| Formula | Symmetry | Functional | Result |
|---|---|---|---|
| Y2Pt9Zn | P4/mmm | DFT (r2SCAN) | compression modulus 199 GPa |
| SrPd2In2 | P4/nmm | DFT (r2SCAN) | mean atomic volume 23.5 Å³ per atom |
| CsKUCl6 | P-31c | r2SCAN+U | minimum U–Cl interatomic distance 2.64 Å; minimum K–Cl interatomic distance 3.14 Å; minimum Cs–Cl interatomic distance 3.51 Å |
| C$_{14}$H$_{12}$CuN$_2$O$_8$S$_2$ | P-1 | r2SCAN+rVV10 | shear modulus 8.7 GPa; Young's modulus 22.5 GPa; Poisson's ratio ν 0.29; ρ$_{calc}$ 2.04 g/cm³; bulk modulus B 15.2 GPa; universal anisotropy factor A$_U$ 3.0 |